Computed values

Compound & Symmetry & Functional & avg. distance from Nb to its 6 NNs [Å] \\
\hline
wolframite InNbO$_4$ & - & DFT (r2SCAN) & 2.007 \\
ordered NbAs$_{0.5}$P$_{0.5}$ & Cm, No. 8 & DFT (r2SCAN) & 2.587 \\